Computed values

crystal & space group & method & result \\
\hline
Li2SnO2 & P-3m1, no. 164 & PBEsol & formation energy per atom -1.46 eV/atom \\
orthorhombic MgGeN2 & Pna21 & PET-OMat-S (machine-learned potential) & cell volume per atom 12.1 Å³/atom \\